Calculated properties

At the transition-state theory on optB88-vdW//r2SCAN+rVV10 (no better than guessing on published processes) level, the initial uptake of bis(ethylcyclopentadienyl)ruthenium with no inhibitor on Si0.5Ge0.5(100), with OH on each dimer's Si and H on its Ge, on alternate sides of the row versus methylated amorphous SiO2 (a model of SiOCH), with 2.8 Si-CH3 and 1.4 OH per nm² (precursor at 10 Pa) (remark: r2SCAN+rVV10 missed its lab check on sticking probabilities; first steps on ideal surfaces, not a film's selectivity; one patch of a glass that a learned potential made; the slab may have a lower form; this approach missed its lab check on selectivity; uptake on SiOCH may be too high; uptake on hydroxylated SiGe may be too high) shows a log10(r(hydroxylated SiGe)/r(SiOCH)) at 250 °C of 1.3 and a log10(r(hydroxylated SiGe)/r(SiOCH)) at 350 °C of 0.5.